DFT results

Crystal  Space group  Case  Method  Volume [Å³ per atom]
In4P2AsSb  R3m  -  PBEsol  28.3
ScGaN2  P4/mmm  +1.5% biaxial strain in the (001) plane  PBE  11.0
Fe3ZnC  Pm-3m  +0.8% biaxial strain in the (001) plane  LDA  10.2
Fe3NiO  Pm-3m  -  PBEsol  10.4